compound & symmetry & case & theory & remark & result \\
\hline
(100)-oriented monoclinic Li2HgHF6 surface & C2/m & 8.4-Å-thick slab & HSE03+SOC & - & density of states within about 0.2 eV of the Fermi level 0.344 states/eV per atom \\
monoclinic SnGe6Se3Te4 & Cm & - & HSE06 & - & calculated widest gap near the Fermi level 0.551 eV; calculated gap between filled and empty levels 0.551 eV \\
(0001)-oriented rhombohedral Y2Pt6P surface & R-3m & 22.7-Å-thick slab & r2SCAN+SOC & - & density of states within about 0.2 eV of the Fermi level 0.295 states/eV per atom \\
Pd5GaP & P4/mmm & - & r²SCAN & - & density of states within about 0.4 eV of the Fermi level 0.172 states/eV per atom \\
(100)-oriented tetragonal MgPtGa3 surface & I4mm & 3.8-Å-thick slab & HSE06 & - & calculated band gap 0.00 eV \\
PdIn & P6/mmm & Tl substituting for In (site 2 of 2), 1 in 18 & PET-OMat-S (machine-learned potential) & - & substitution energy 0.69 eV \\
triclinic InGa2TeSe2 & P1 & I dopant on a Se site (site 4 of 4), 1 of 12 replaced & rVV10 & doubtful & substitution energy 0.60 eV \\
PdSn4 & C2/m & Pt substituting for Pd, 1 in 6 & r²SCAN & - & density of states within about 0.4 eV of the Fermi level 0.422 states/eV per atom \\